1. ZnCl2 (space group I-42d), gap: HSE06: the Bethe-Salpeter equation (on r2SCAN's bands) lowest singlet exciton binding energy from the Bethe–Salpeter equation 0.873 eV, first bright exciton energy above S1 0.000 meV, E(first non-dark singlet) − E(S1) 0.000 meV, total oscillator strength f_tot of the first bright exciton 3.33 per nm³, oscillator strength of the first bright exciton along its strongest polarization direction 10.0 per nm³, ΔEST 217.7 meV
2. cubic perovskite BaMoO3: r2SCAN, for the best-conducting or the mean polarisation Epl of the lowest plasmon mode (best-conducting or average polarization) 2.33 eV